Calculated properties

1. (130)-oriented orthorhombic Hf1 N6 Ti4 surface (space group Cmcm): BEEF-vdW, on RPBE's structures adsorption energy of H by BEEF-vdW -0.62 eV
2. (201̄)-oriented monoclinic Hf3 Ni1 Si3 surface (space group C2/m), slab: large: BEEF-vdW, on RPBE's structures adsorption energy of H by BEEF-vdW -0.50 eV
3. (100)-oriented cubic B1 N3 Zr4 surface (space group Pm3̄m): BEEF-vdW, on RPBE's structures adsorption energy of H by BEEF-vdW -0.28 eV
4. TaPd12In3 (space group Cmmm), (241) surface, slab: large: BEEF-vdW, on RPBE's structures adsorption energy of H by BEEF-vdW -0.43 eV, adsorption energy of O by BEEF-vdW -1.19 eV, adsorption energy of H less that of O by BEEF-vdW 0.76 eV
5. η6-Cu5Sn4 (space group C2), (100) surface: BEEF-vdW, on RPBE's structures adsorption energy of H by BEEF-vdW 0.09 eV
6. (110)-oriented orthorhombic As4 Hf3 Ni4 surface (space group Immm), slab: large: BEEF-vdW, on RPBE's structures adsorption energy of H by BEEF-vdW -0.07 eV, adsorption energy of Cl by BEEF-vdW -2.11 eV, adsorption energy of H less that of Cl by BEEF-vdW 2.04 eV
7. (0001)-oriented trigonal Ir2 Ru1 surface (space group P3̄m1): BEEF-vdW, on RPBE's structures adsorption energy of H by BEEF-vdW -0.17 eV, adsorption energy of S by BEEF-vdW -1.85 eV, adsorption energy of H less that of S by BEEF-vdW 1.69 eV
8. (0001)-oriented rhombohedral B1 Zr1 surface (space group R3̄m): BEEF-vdW, on RPBE's structures adsorption energy of H by BEEF-vdW -1.11 eV, adsorption energy of OH by BEEF-vdW -2.71 eV, adsorption energy of H less that of OH by BEEF-vdW 1.60 eV
9. (0001)-oriented rhombohedral Bi2 C1 Nb2 surface (space group R3̄m): BEEF-vdW, on RPBE's structures adsorption energy of H by BEEF-vdW 1.12 eV
10. (001)-oriented orthorhombic B2 Nb1 Zr1 surface (space group Amm2): BEEF-vdW, on RPBE's structures adsorption energy of H by BEEF-vdW -0.81 eV, adsorption energy of OH by BEEF-vdW -1.92 eV, adsorption energy of H less that of OH by BEEF-vdW 1.11 eV
11. beta-Zr (space group Im-3m), (100) surface: BEEF-vdW, on RPBE's structures adsorption energy of H by BEEF-vdW -0.69 eV
12. (110)-oriented CuAl2-type FeGe₂ surface: BEEF-vdW, on RPBE's structures adsorption energy of H by BEEF-vdW -0.12 eV, adsorption energy of N by BEEF-vdW 0.11 eV, adsorption energy of H less that of N by BEEF-vdW -0.24 eV